Simulation summary

Q: What does SOGGA11 give for a neutral Bi-site vacancy in BiTiHf in #62 (24-atom cell, μ_i = μ_i(pure element)) (remark: doubtful: it includes the strain energy of another functional's geometry)?
A: The E_form is 2.1 eV.

Task: estimate the r2SCAN result for a neutral In-on-As antisite (site 2 of 5) in ordered In0.25Al0.75As in #115 (32-atom cell, μ_i = μ_i(pure element)).
Answer: E_form 2.8 eV

Q: What does PBEsol give for RhCo2Ni3Al6 in Amm2?
A: The average DOS within approximately ±0.4 eV of the Fermi level is 0.506 states/eV per atom.

Task: estimate the PBEsol result for a (010) film of BaZnP (about 12 Å thick (on the ordered crystal's own axes)).
Answer: computed min. direct gap 0.281 eV

Task: estimate the LDA result for SnPb4S4Se (010) in #8 (t_film = 4.2 Å).
Answer: EA 3.4 eV

Task: estimate the HSE06 result for a substitutional Ga impurity at the Al site in FeSi-type AlPd (on 1 of 16 sublattice sites) (remark: doubtful: it includes the strain energy of another functional's geometry).
Answer: ΔE_sub 0.5 eV

Q: What does r2SCAN give for AlMgCa in #12?
A: The average DOS within approximately ±0.4 eV of the Fermi level is 0.530 states/eV per atom.

Q: What does r2SCAN+SOC give for a substitutional Hf impurity at the Ti site (site 2 of 4) in Ga11ZnTi4 in #99 (12.5% Hf substitution)?
A: The average DOS within approximately ±0.4 eV of the Fermi level is 0.277 states/eV per atom.

Q: What does PBEsol give for NiIrY2 (100) in #11 (t_film = 10.4 Å)?
A: The average DOS within approximately ±0.2 eV of the Fermi level is 0.586 states/eV per atom.

Task: estimate the PBEsol result for ordered Mg2Si0.25Ge0.75O4 in #6.
Answer: formation enthalpy -2.6 eV/atom

Task: estimate the r2SCAN result for a substitutional B impurity at the C site (next to 3 Ta and 3 Zr) in TaZr2C2N in #156 (on 1 of 8 sublattice sites).
Answer: ΔE_sub 0.5 eV

Task: estimate the r2SCAN+D3(BJ) result for MnAg2I4 in #111.
Answer: lattice parameter a 6.510 Å and unit cell dimension c 5.968 Å

Q: What does r2SCAN give for a substitutional Pd impurity at the Ti site in TiN (on 1 of 27 sublattice sites)?
A: The lattice parameter a is 4.247 Å, the avg. dopant–NN distance (6 neighbors) is 2.311 Å and the lattice volume change on a per-atom basis is 1.043 %.

Q: What does r2SCAN give for a substitutional Ga impurity at the Ge site in Cs2GeF2Cl4 in #139 (on 1 of 4 sublattice sites)?
A: The computed max. energy gap near E_F is 3.497 eV and the computed HOMO-LUMO energy gap ΔE_HL is 0.000 eV.

Q: What does HSE06 give for Ni2ZrLaGe2 (11-20) in #164 (t_film = 4.2 Å)?
A: The work function Φ is 3.6 eV.

Q: What does r2SCAN give for a neutral O vacancy (2-fold site) in EuSeO3Cl in Pnma (24-atom cell, from the pure elements)?
A: The E_form is 1.7 eV.

Task: estimate the PET-OMat-S (machine-learned potential) result for TaRh8 in I4/mmm.
Answer: formation enthalpy -0.2 eV/atom

Q: What does PBEsol give for monoclinic Cu2SiS3 in #9?
A: The cell volume per atom is 17 Å3/atom.

Q: What does PBEsol give for ZnCdSiO4 in #10?
A: The lattice parameter a is 5.181 Å, the unit-cell edge length b is 2.831 Å, the unit cell dimension c is 9.554 Å, the mass density is 6.398 g/cm^3, the average nearest-neighbor distance is 1.896 Å and the β angle of the conventional unit cell is 91.71 °.

Q: What does HSE06 give for a substitutional Ge impurity at the Al site (next to 6 Al, 2 Nb, 2 Ti and 2 W) in Al5WNbTi in #123 (on 1 of 20 sublattice sites) (remark: doubtful: it includes the strain energy of another functional's geometry)?
A: The ΔE_sub is 0.6 eV.

Q: What does PBEsol give for Mo2WNb3 (001) in #74 (t_film = 6.8 Å)?
A: The surface formation energy is 3.0 J/m2.

Q: What does r2SCAN give for a substitutional Ni impurity at the Pt site in PtHfSc in #62 (on 1 of 8 sublattice sites)?
A: The lattice parameter a is 6.621 Å, the unit-cell edge length b is 4.591 Å, the unit cell dimension c is 7.982 Å, the avg. dopant–NN distance (9 neighbors) is 2.872 Å and the lattice volume change on a per-atom basis is -1.169 %.

Q: What does r2SCAN give for a substitutional P impurity at the S site in a sheet of ordered InTe0.5S0.5 (on 1 of 9 sublattice sites)?
A: The net spin magnetization integrated over the cell is 1 μ_B and the largest atomic spin magnetic moment is 0.398 μ_B.

Task: estimate the rVV10 result for a substitutional Cl impurity at the S site (site 1 of 4) in Sn3TaS8 in #10 (on 1 of 16 sublattice sites).
Answer: average DOS within approximately ±0.4 eV of the Fermi level 0.318 states/eV per atom